Calculations on the (100) surface plane of Co2ZrSi2 [I4/mmm, No. 139] (film thickness 3.7 Å) with DFT-LDA yield a mean density of states in a window of roughly ±0.2 eV centred on EF of 0.929 states/eV per atom.
With GGA-PBEsol, we obtain for NbSSe [P-3m1, No. 164] a mean density of states in a window of roughly ±0.2 eV centred on EF of 0.877 states/eV per atom.
With r²SCAN, we obtain for the (11-20) surface plane of Hf2Zr2N3 [R3m, No. 160] (film thickness 6.4 Å) a mean density of states in a window of roughly ±0.2 eV centred on EF of 0.578 states/eV per atom.
With GGA-PBE, we obtain for the (100) surface plane of BaFe2PAs [I4mm, No. 107] (film thickness 7.8 Å) (remark: doubtful) a mean density of states in a window of roughly ±0.2 eV centred on EF of 1.451 states/eV per atom.
With PW91, we obtain for a slab model of the (10-10) surface of tungsten mononitride (WN) (thickness ≈ 8 Å, Ta substituted for the outermost W) a mean density of states in a window of roughly ±0.2 eV centred on EF of 0.671 states/eV per atom.
Calculations on a slab model of the (001) surface of HfPdSi (thickness ≈ 11 Å, Pb substituted for the outermost Si) with DFT-LDA yield a mean density of states in a window of roughly ±0.2 eV centred on EF of 0.529 states/eV per atom.
With GGA-PBEsol, we obtain for the (11-20) surface plane of ZrWN2 [P-6m2, No. 187] (film thickness 7.3 Å) a mean density of states in a window of roughly ±0.2 eV centred on EF of 0.284 states/eV per atom.
Calculations on Si2CGe [Pmn2_1, No. 31] with GGA-PBEsol yield a mean density of states in a window of roughly ±0.2 eV centred on EF of 0.133 states/eV per atom.
Calculations on the (110) surface of MnNiAlSi [F-43m] (8.0 Å film) with GGA-PBE yield a mean density of states in a window of roughly ±0.2 eV centred on EF of 0.394 states/eV per atom, a spin polarization near EF of 4.05 % and a largest local spin magnetic moment μ_spin of 3.042 μB.
With GGA-PBEsol, we obtain for the (110) surface plane of Ti2GeSi3 [C222_1, No. 20] (film thickness 6.0 Å) a mean density of states in a window of roughly ±0.2 eV centred on EF of 0.785 states/eV per atom.
With WC, we obtain for bct indium a mean density of states in a window of roughly ±0.2 eV centred on EF of 0.441 states/eV per atom and an average electron speed at the Fermi level of 15.16 10⁵ m/s.
With WC, we obtain for LaRhGe3 [I4mm, No. 107] a mean density of states in a window of roughly ±0.2 eV centred on EF of 0.335 states/eV per atom.
Calculations on the (001) surface of MoGe2 [Pnma] (4.3 Å film) with DFT-LDA yield a mean density of states in a window of roughly ±0.2 eV centred on EF of 0.811 states/eV per atom.
Calculations on the (11-20) surface plane of Sr2PtAgAs2 [P-6m2, No. 187] (film thickness 6.5 Å) with GGA-PBEsol yield a mean density of states in a window of roughly ±0.2 eV centred on EF of 0.753 states/eV per atom.
Calculations on the (111) surface of Pd [Fm-3m] (13.4 Å film) with GGA-PBEsol yield a mean density of states in a window of roughly ±0.2 eV centred on EF of 2.208 states/eV per atom.
Calculations on the (10-10) surface plane of TaNbC2 [P-3m1, No. 164] (film thickness 10.8 Å) with GGA-PBE yield a mean density of states in a window of roughly ±0.2 eV centred on EF of 0.438 states/eV per atom.
With GGA-PBE, we obtain for the (11-20) surface plane of CoCu [P-6m2, No. 187] (film thickness 6.2 Å) a mean density of states in a window of roughly ±0.2 eV centred on EF of 1.099 states/eV per atom, a spin polarization near EF of -72.26 % and a largest local spin magnetic moment μ_spin of 1.882 μB.
Calculations on the (110) surface of B2 HfRu [Pm-3m] (6.8 Å film) with r²SCAN yield a mean density of states in a window of roughly ±0.2 eV centred on EF of 0.578 states/eV per atom.
With vdW-DF, we obtain for a two-dimensional structure of niobium disulfide (NbS2) [P-3m1, No. 164] (2-layer) a mean density of states in a window of roughly ±0.2 eV centred on EF of 0.689 states/eV per atom.
Calculations on the (11-20) surface plane of Ge2SiC [P3m1, No. 156] (film thickness 5.3 Å) with GGA-PBEsol (remark: doubtful) yield a mean density of states in a window of roughly ±0.2 eV centred on EF of 0.199 states/eV per atom.
With GGA-PBEsol, we obtain for Zr2NbN3 [P-3m1, No. 164] a mean density of states in a window of roughly ±0.2 eV centred on EF of 0.357 states/eV per atom.
Calculations on the (110) surface plane of MoSi2-type CuZr2 (film thickness 6.8 Å) with GGA-PBEsol yield a mean density of states in a window of roughly ±0.2 eV centred on EF of 1.360 states/eV per atom.
With DFT-LDA, we obtain for the (001) surface plane of face-centered cubic technetium (film thickness 11.6 Å) a mean density of states in a window of roughly ±0.2 eV centred on EF of 1.223 states/eV per atom.
With GGA-PBE, we obtain for the (0001) surface plane of 4H-silver (film thickness 11.7 Å) a mean density of states in a window of roughly ±0.2 eV centred on EF of 0.285 states/eV per atom.
Calculations on the (100) surface plane of Nb2WRuN3 [Imm2, No. 44] (film thickness 6.3 Å) with GGA-PBEsol yield a mean density of states in a window of roughly ±0.2 eV centred on EF of 0.670 states/eV per atom.
With r²SCAN, we obtain for the (0001) surface plane of hcp copper (film thickness 4.1 Å) a mean density of states in a window of roughly ±0.2 eV centred on EF of 0.323 states/eV per atom.
With r²SCAN, we obtain for NaCl-type lutetium bismuthide a mean density of states in a window of roughly ±0.2 eV centred on EF of 0.120 states/eV per atom.
Calculations on the (001) surface plane of palladium monosilicide (PdSi) [P4/nmm, No. 129] (film thickness 15.1 Å) with GGA-PBE (remark: doubtful) yield a mean density of states in a window of roughly ±0.2 eV centred on EF of 0.221 states/eV per atom.
With GGA-PBEsol, we obtain for a slab model of the (110) surface of ScAu2In (thickness ≈ 7 Å, Li substituted for the outermost Au) (remark: doubtful) a mean density of states in a window of roughly ±0.2 eV centred on EF of 0.828 states/eV per atom.
With GGA-PBE, we obtain for the (110) surface plane of PtCuAl4 [Cmme, No. 67] (film thickness 8.9 Å) a mean density of states in a window of roughly ±0.2 eV centred on EF of 0.419 states/eV per atom.
Calculations on the (110) surface plane of pyrite palladium diselenide (film thickness 6.7 Å) with r²SCAN yield a mean density of states in a window of roughly ±0.2 eV centred on EF of 0.573 states/eV per atom.
Calculations on the (0001) surface plane of hcp cadmium (film thickness 13.2 Å) with PBEsol+D3(BJ) (remark: doubtful) yield a mean density of states in a window of roughly ±0.2 eV centred on EF of 0.261 states/eV per atom.